Calculated properties

Q: What does optB86b-vdW on r2SCAN geometries give for dissolved Ge in RhSi in Pnma (rich limits set by the pure elements or spontaneous vacancies, ignoring other compounds) (remark: the same calculation in r2SCAN missed its lab check)?
A: The equilibrium activation energy of diffusion by Si vacancies, from its most stable site (Rh-rich) is 2.43 eV and the equilibrium activation energy of diffusion by Si vacancies, from its most stable site (Si-rich) is 4.00 eV.

Task: estimate the r²SCAN result for dissolved Ge in RuSi in Pm-3m (rich limits set by the pure elements or spontaneous vacancies, ignoring other compounds) (remark: this method missed its lab check).
Answer: equilibrium activation energy of diffusion by Si vacancies, from its most stable site (Ru-rich) 1.83 eV and equilibrium activation energy of diffusion by Si vacancies, from its most stable site (Si-rich) 2.10 eV